DFT results

At the r²SCAN level, Hf (space group Pm-3n, no. 223) shows a density of 13.28 g/cc, an average nearest-neighbour interatomic distance of 2.899 Å, an a-axis length of 5.631 Å and an average distance from the Hf site to the atoms in its nearest-neighbour shell of 3.245 Å. In experiments on Hf (hexagonal, P63/mmc), the density is 13.31 g/cm³ (298 K).

According to PBEsol, Na2ZnSnSSe3 (space group Cm, no. 8) has a density of 4.176 g/cc, an average nearest-neighbour interatomic distance of 2.545 Å, an a-axis length of 7.582 Å, a lattice constant b of 7.947 Å, a lattice parameter c of 6.857 Å and a conventional unit cell angle β of 106.1 °.

At the r²SCAN level, NbW2Co4 (space group I4mm) shows a density of 12.29 g/cc, an average nearest-neighbour interatomic distance of 2.535 Å, an a-axis length of 3.105 Å, a lattice parameter c of 19.52 Å and a mean distance between the cobalt site and the 8 closest atoms of 2.547 Å.

At the PBEsol level, NbIrCo6 (space group P4/mmm, no. 123) shows a density of 11.64 g/cc, an average nearest-neighbour interatomic distance of 2.503 Å, an a-axis length of 3.565 Å, a lattice parameter c of 7.171 Å and a mean distance between the niobium site and the 12 closest atoms of 2.546 Å.